{"compound": "Cu2InAlO4", "space_group": "P2/m", "system": "+1% biaxial strain in the (100) plane", "method": "GW (G0W0 from PBEsol)", "calculated bandgap [eV]": 2.21}